Al6Ni6O18PtSr (#148); hybrid DFT (HSE06); computed least direct gap: 3.66 eV; density: 5.86 g/cm³; energy above competing phases: 86 meV/atom
CaZrTa2O6 (Pmmm); r2SCANh; computed least direct gap: 0.76 eV; density: 7.91 g/cm³; energy above competing phases: -2 meV/atom
Li2NiO12P4 (#62); hybrid DFT (HSE06); computed least direct gap: 5.82 eV; density: 2.94 g/cm³; energy above competing phases: 16 meV/atom
GeRu2O6 (P21/c); DFT (r2SCAN); computed least direct gap: 0.42 eV
AlBaNbO6Sr (#216); hybrid DFT (HSE06); computed least direct gap: 4.49 eV
BiMgVO5 (P21/c); r2SCAN+rVV10; computed least direct gap: 3.48 eV
Al3As3GaLiSe2 (#44); hybrid DFT (HSE06); computed least direct gap: 2.32 eV
AlBiO3 (#62); hybrid DFT (HSE06); computed least direct gap: 3.69 eV